Computed values

With r2SCAN, we obtain for a neutral Te vacancy in Y4N2STe2 in C2/m (27-atom cell) a mean outward shift of the defect site's first shell of neighbours of 0.027 Å and a largest shift of a host atom of 0.288 Å.

With LDA, we obtain for a neutral missing Cd atom (site 1 of 5) in rhombohedral Cd₅Zn₂Se₃Te₄ in #160 (42-atom supercell, referenced to the pure elements) (remark: doubtful: it includes the strain energy of another functional's geometry) a formation energy of 3.32 eV.

Calculations on neutral antisite Y on the Ru sublattice in cubic KYRuH₆ in #216 (72-site supercell) with PBEsol (remark: doubtful: two programs disagree under PBEsol) yield a largest spin moment on one atom of 0.148 μB.

Calculations on a thin (100)-oriented layer of Sr₂IrO₃ (film thickness ~7 Å, plane indexed on the ordered lattice, Cu replacing the outermost Ir atoms) with optB88-vdW (remark: doubtful) yield a spin polarisation near the Fermi level of 10.32 % and a largest spin moment on one atom of 0.202 μB.

With LDA, we obtain for rhombohedral LiLuTe₂ in #166 (remark: doubtful: it includes the strain energy of another functional's geometry) a formation energy of -1.23 eV per atom.

With PBEsol, we obtain for SrNa2SeS in C2/m an electron effective mass of 0.24 electron masses.

With HSE03, we obtain for triclinic In₃GaS₆ in #1 (remark: doubtful: it includes the strain energy of another functional's geometry) an energy of mixing from Ga2S3 and In2S3 in the Cc structure of 10.8 meV/atom.

Calculations on the (10-10) surface of YbCuBi in P63mc (15.9 Å film) with r2SCAN (remark: doubtful) yield a density of states within about 0.2 eV of the Fermi level of 2.462 states/eV per atom.

With r²SCAN+rVV10, we obtain for a Na-for-Sb substitution (site 2 of 2) in hexagonal GeSb₄Te₇ (1-in-16 replacement) (remark: doubtful) a substitution energy of -0.98 eV.

With DD-r²SCANH, we obtain for a neutral missing Rb atom in monoclinic RbGeBr₂I in #11 (30-site supercell) a calculated widest gap near the Fermi level of 2.095 eV, a calculated gap between filled and empty levels of 1.997 eV, a net spin moment of the cell of 1 μB and a largest spin moment on one atom of 0.172 μB.

With r2SCAN, we obtain for P substituting for B in Nb3Ru5B2 in P4/mbm (1 in 8) a lattice constant a of 9.486 Å, a lattice constant c of 2.992 Å, a mean distance from the doped site to its 6 nearest neighbours of 2.249 Å and a change in volume per atom of 1.448 %.

With LDA, we obtain for an Al-for-Hg substitution in hexagonal Rb₆HgS₄ in #186 (1-in-4 replacement) (remark: doubtful: the moment doesn't fit the electron count, so bands are partly filled on this k-mesh) a calculated widest gap near the Fermi level of 1.323 eV and a calculated gap between filled and empty levels of 0.000 eV.

Calculations on the (110) surface of NiTeO4 in Imma (8.5 Å film) with PBEsol (remark: not the ground state; doubtful: the cell isn't fully relaxed) yield an electron affinity of 5.29 eV.

Calculations on tetragonal Zr₂TiO₆ (100) in #136 (7.1 Å thick film) with HISS+SOC yield an ionization energy of 9.27 eV.

Calculations on an ultrathin sheet of orthorhombic GeO in #44 (layer count 1) with r²SCAN+rVV10 yield an electron effective mass of 0.61 electron masses.

Calculations on a neutral missing Mg atom (site 4 of 5) in tetragonal Mg₁₂RhIn₃ in #123 (32-site supercell) with r2SCAN yield a mean outward shift of the defect site's first shell of neighbours of -0.117 Å and a largest shift of a host atom of 0.643 Å.

With r²SCAN+D3(BJ)-ATM, we obtain for the (010) surface of Ag2S3 in Fdd2 (12.3 Å film) an electron affinity of 3.88 eV.

With PBEsol, we obtain for monoclinic MgGaSnN₃ in #9 a calculated widest gap near the Fermi level of 1.222 eV and a calculated gap between filled and empty levels of 1.222 eV.

With r2SCAN, we obtain for tetragonal Nb₂VAu in #123 a density of states within about 0.2 eV of the Fermi level of 0.850 states/eV per atom and a mean Fermi velocity of 3.963 10⁵ m/s.

With HSE06, we obtain for a Hf-for-Mo substitution in Chevrel-phase Mo₃Te₄ (1-in-12 replacement) (remark: doubtful: the cell isn't fully relaxed) a calculated widest gap near the Fermi level of 0.287 eV and a calculated gap between filled and empty levels of 0.167 eV. Experimentally, undoped Mo3Te4 (hR15, R-3) has a band gap of 0 eV (a metal, no gap).

With r2SCAN, we obtain for the (0001) surface of Au2Sb in P63/mmc (17.1 Å film) a density of states within about 0.2 eV of the Fermi level of 0.454 states/eV per atom.

Calculations on cotunnite HfO₂ (010) in #62 (6.6 Å thick film) with HSE06 yield a calculated band gap of 6.56 eV. As measured, bulk HfO2 (phase not stated) has a band gap of 5.68 eV.

With r2SCAN, we obtain for monoclinic Zr₆C₅O (010) in #12 (4.9 Å thick film) a mean distance to the nearest neighbour of 2.279 Å, a distance between the film's outermost nuclei of 3.193 Å and a shortest distance between two atoms of 2.253 Å.

With PBEsol, we obtain for the (001) surface of CsAuSe3 in C2/c (10.6 Å film) a calculated band gap of 1.38 eV.

With PBEsol+DMFT, we obtain for monoclinic Y₂Cu₂O₅ (100) in #12 (11.5 Å thick film) (remark: doubtful: the run may have ended in a false, metastable or unconverged electronic or spin state) a largest lasting moment of a d shell in the paramagnet of 0.691 μB and a largest instantaneous moment of a d shell of 0.912 μB.

Calculations on tetragonal Li₂AgAsSe₄ in #121 with r2SCAN yield a hole mass (harmonic mean over directions) of 1.176 m_e, a shear modulus (Hill average) of 11.22 GPa, a Young's modulus (Hill average) of 30.33 GPa, an elastic constant C11 of 47.67 GPa, an elastic constant C12 of 32.83 GPa and an elastic constant C13 of 28.78 GPa.

With PBEsol, we obtain for monoclinic AgCd₂GaSe₄ (010) in #8 (6.3 Å thick film) a surface energy of 0.29 J/m².

With r2SCAN, we obtain for neutral Cu in an interstitial position in triclinic AuSb₂F₁₂ in #2 (30-site supercell) a density of states within about 0.4 eV of the Fermi level of 0.098 states/eV per atom, a spin polarisation near the Fermi level of -82.02 %, a net spin moment of the cell of 1 μB and a largest spin moment on one atom of 0.520 μB.

Calculations on hexagonal Ti₂VC (112̄0) in #194 (4.4 Å thick film) with HSE06 (remark: doubtful: it includes the strain energy of another functional's geometry) yield a surface energy of 2.30 J/m².

Calculations on tetragonal Nb₂Co₂SiGe in #115 with r2SCAN yield a bulk modulus of 203 GPa.

With r2SCAN, we obtain for Y8RuIrSe6 in Immm a calculated band gap of 0.00 eV.

Calculations on a Zr-for-Nb substitution in monoclinic TlNbOF₄ in #5 (1-in-4 replacement) with PBEsol (remark: doubtful) yield a net spin moment of the cell of 0.168 μB and a largest spin moment on one atom of 0.076 μB.